Computed values

| Crystal | Symmetry | Method | Result |
|---|---|---|---|
| NiPdO3 | R3c | r²SCAN+U | ρ_calc 6.91 g/cm³ |
| Ac4Mg3Cd5Al8 | P-4m2 | DFT-r2SCAN | ρ_calc 5.94 g/cm³; formation energy ΔEcp relative to the most competing phases 0 meV per atom; cohesive energy of the solid 3.02 eV atom⁻¹; total DOS at the Fermi energy 0.30 per eV per atom |